First-principles data

Task: estimate the r2SCAN+rVV10 result for Tl₃Pu₂ZrS₆ in C2/m.
Answer: theoretical E_g (with SOC) 0.00 eV

Q: What does DFT-r2SCAN give for ZnInP in R3̄m (remark: metallic, and in good metals electrons carry most of the heat)?
A: The Pugh ratio (K/G) is 1.63, the v_l is 3.86 km s⁻¹, the v_t is 2.24 km s⁻¹, the Debye-averaged speed of sound is 2.49 km s⁻¹, the θ_Debye is 268 K and the κ_min is 0.61 W m⁻¹ K⁻¹.